{"compound": "Co₂Si (dicobalt silicide)", "space_group": "Pnma", "observed": "density 7.43 g/cm³ (orthorhombic)", "method": "revTPSS", "density [g/cm³]": 7.90, "states at Fermi level [per eV per atom]": 0.81}
{"compound": "GaTeCl", "space_group": "Pnnm", "observed": "GaTeCl (phase not stated): density 4.17 g/cm³", "method": "optB86b-vdW", "density [g/cm³]": 4.47, "energy above competing phases [meV/atom]": -46}
{"compound": "double perovskite MoNiBa₂O₆", "space_group": "Fm-3m", "method": "r²SCAN", "density [g/cm³]": 6.69, "energy above competing phases [meV/atom]": -24, "cohesive energy [eV/atom]": 5.66}
{"compound": "LaNa₃O₃", "space_group": "P-31m", "method": "r²SCAN", "density [g/cm³]": 3.88, "energy above competing phases [meV/atom]": 131, "cohesive energy [eV/atom]": 4.35}
{"compound": "InSr₂N", "space_group": "Cmcm", "method": "r²SCAN", "density [g/cm³]": 4.83, "energy above competing phases [meV/atom]": 18, "cohesive energy [eV/atom]": 3.34, "states at Fermi level [per eV per atom]": 0.36}
{"compound": "CdSr₂As₂", "space_group": "Cmc2₁", "method": "GGA-PBEsol", "density [g/cm³]": 5.20, "energy above competing phases [meV/atom]": -71}
{"compound": "Ir₂YSi₂", "space_group": "I4/mmm", "method": "r²SCAN", "density [g/cm³]": 10.73, "energy above competing phases [meV/atom]": -95, "cohesive energy [eV/atom]": 6.72, "states at Fermi level [per eV per atom]": 0.35}
{"compound": "ZnKP", "space_group": "P6₃/mmc", "method": "LAK", "density [g/cm³]": 3.05, "energy above competing phases [meV/atom]": -121}